DFT results

r²SCAN gives interstitial F in the Σ9 (221)[1-10] symmetric tilt GB of CsCl-structure RuAl (lowest-energy interstitial site, one solute atom per 0.80 nm²) (remark: not checked against measurements) an interstitial segregation energy with respect to bulk RuAl (negative if segregation is exothermic) of -2.68 eV.